First-principles data

At the r²SCAN+rVV10 level, Pm4S3 (R-3m) (element: F) shows a size of the change of volume for each F atom added of 2.1 Å³.